Simulation summary

DFT (r2SCAN) run on La4NS3 in Cmmm, #65 finished: bare Drude plasma energy = 3.19 eV, unscreened plasma energy (minimum over polarisation directions) = 3.09 eV, lowest bulk plasmon energy = 2.12 eV, width of the transparent window on the high-energy side of the plasmon = 0.00 eV, plasmonic quality factor −ε1/ε2 at 633 nm = 0.86, solar absorptance at zero transmittance = 49 %